| Formula | Space group | Case | Method | Atomic volume [Å³ per atom] |
|---|---|---|---|---|
| HfRuRhGa | F-43m | +4.5% biaxial strain in the (001) plane | DFT-PBEsol | 16 |
| In2GaAl2As5 | I-4m2 | - | DFT (LDA) | 24 |
| Pb2STe | I-42d | - | PET-OMAD-S (machine-learned potential) | 40 |
| r-BS | R-3m | - | r2SCAN+rVV10 | 14 |
| FrK₃Br₄ | #65 | - | r2SCAN+D3(BJ)+SOC | 39 |
| SrIn₂S₂Se₂ | #66 | - | DFT-PBEsol | 27 |
| InAl₅PAs₅ | #25 | - | DFT (r2SCAN) | 23 |
| V₄Au₂CN | #164 | - | hybrid DFT (HSE06) | 12 |
| SnGe₄C | #119 | at 1 GPa | DFT (r2SCAN) | 20 |
| TiCu₄Al | #216 | - | MS-B86bl | 13 |
| Li₂RaGeSe₄ | #121 | +1.6% biaxial strain in the (001) plane | B3PW91 | 28 |
| Sc₂HfP₂ | #71 | - | AM05 | 20 |